| Compound | Space group | System | Method | Result |
|---|---|---|---|---|
| trigonal ScZr₂N₃ | P3̄m1 | - | DFT (r2SCAN) | density 6.30 g/cm³; energy above competing phases 12 meV/atom; cohesive energy 7.00 eV/atom; states at Fermi level 0.26 per eV per atom |
| Sb8O8BrCl3F4 | P1 | - | r2SCAN+rVV10 | formation energy -1.59 eV per atom |
| monoclinic Ag₂Zn₂GeSiTe₆ | P2₁ | - | DFT (r2SCAN) | theoretical least direct gap 1.32 eV |
| orthorhombic ZnCoO₂ | Pmc2₁ | - | r2SCAN+U | bulk modulus 148 GPa |
| CuSi2BAs4 | I-4 | (103) surface | DFT (r2SCAN) | surface energy 0.83 J/m² |
| orthorhombic CsRbHfWO₃(BO₃)₂ | Pna2₁ | - | DFT (r2SCAN) | net magnetic moment 0.00 μB per atom |
| triclinic Y₂Cu(SO₄)₂(TeO₃)₂ | P1̄ | - | Boltzmann equation in r2SCAN+U | share of the lattice thermal conductivity that is tunnelling between modes at 300 K by the Boltzmann equation in r2SCAN+U 14.08 %; mean width of the phonons, as a share of their frequency, in r2SCAN+U at 300 K 2.5 % |
| tetragonal Cs₂AlTe₂I | I4̄m2 | - | DFT (r2SCAN) | net magnetic moment 0.00 μB per atom |